{"formula": "aqueous [VF2(OH)(H2O)3]", "case": "octahedral, triplet", "xc": "ωB97M-V/SMD//B3LYP-D4 with no outer waters", "energy of the highest occupied molecular orbital [eV]": -8.843, "LUMO level (possibly a diffuse orbital) [eV]": 0.576, "solvation free energy (continuum model) [kJ/mol]": -164.3, "dipole moment [D]": 9.50}
{"formula": "amorphous In-Ga-Zn-O (In:Ga:Zn = 10:1:1)", "case": "O atom (bonded to 3 In; 2.82 Å from the defect) at an O vacancy (charge +2; the missing O was bonded to 3 In and 1 Ga; nearest metals Ga at 2.2 Å, In at 2.3 Å, In at 2.8 Å and Ga at 3.9 Å)", "xc": "LAK on r2SCAN geometries", "remark": "such values missed their lab check; a learned potential made the glass; includes a lasting rearrangement of the glass", "NQCC C_Q for ¹⁷O [MHz]": -4.50}
{"formula": "hydroxylated α-cristobalite SiO2(101) (single silanols, 4.9 OH/nm²)", "case": "band of the bend of OH bonded to Hf (mixed with the torsion of OH bonded to Hf; one mode per cell) at the reacting site after the step O-HfBr3* + H2O → O-HfBr2(OH)* + HBr (earlier: HfBr4 binds at O-H and loses Br as HBr), simulation cell of 1.6 nm²", "xc": "r2SCAN+rVV10", "remark": "such values missed their lab check in r2SCAN+rVV10; the product may have lower forms; less sure, as it couples to atoms that were held", "harmonic vibrational frequency [cm⁻¹]": 570, "harmonic band position after H → D exchange [cm⁻¹]": 430}
{"formula": "surface step SiH3OC(CH3)(CHC(CH3)(O))* → H* + SiH2OC(CH3)(CHC(CH3)(O))* on Ni/Si-terminated NiSi (010) (cell setting b < a < c)", "xc": "r2SCAN+rVV10//rev-vdW-DF2", "remark": "the same calculation in rev-vdW-DF2 missed its lab check; the barrier may be too low, as DFT didn't follow the whole path", "transition-state level on the energy profile, with the gas-phase reactant as zero [eV]": -3.53}
{"formula": "hydroxyl-terminated monoclinic HfO2 (-111) (terminal OH: 2.3 nm⁻², bridging OH: 2.3 nm⁻², H2O: 2.3 nm⁻²)", "case": "O atom (in C9H21O3Ti; bonded to C and Ti; one of 2 alike) of the adsorbed product of the step O-H* + Ti(OiPr)4 → O-Ti(OiPr)3* + iPrOH, θ = 0.76 nm⁻²", "xc": "r2SCAN ΔSCF on r2SCAN+rVV10 geometries", "remark": "its lab check passed, but had no case like this; the product may have lower forms", "O 1s core ionization energy (relative to the vacuum level of the surface with no adsorbate, calibrated using one experimental peak) [eV]": 535.75, "XPS chemical shift of O 1s from the substrate component [eV]": 1.01, "initial-state term of ΔE_B(O 1s) relative to the substrate line [eV]": 0.69, "final-state component of the O 1s CLS (referenced to the substrate line) [eV]": 0.32}
{"formula": "HfB2", "sg": "P6/mmm, no. 191", "case": "interstitial vanadium diffusion", "xc": "r2SCAN", "remark": "not checked against measurements; may not be converged with the cell's size", "dissolution energy of V at the rate-limiting saddle point (reference: bulk vanadium) [eV]": 12.38}
{"formula": "MgZn7Se8", "sg": "F-43m, no. 216", "case": "scandium replacing zinc, ordered alloy, Wyckoff position 4b, coordinated by 4 Se at an average distance of 2.47 Å", "xc": "r2SCAN", "N_unpaired (q = +1)": 0.0, "N_unpaired (q = 0)": 1}
{"formula": "AlN", "case": "defect pair of magnesium replacing aluminum and an aluminum vacancy, net magnetization 2 μB (q = -2), 1 μB (q = -3)", "xc": "DD-r2SCAN", "remark": "the pair isn't bound at some charges; from an extrapolated curve; such barriers missed their lab check, and real ones can be far lower", "height of the crossing point above the initial-state minimum in the configuration coordinate diagram, electron capture at q = -2 [eV]": 1.86}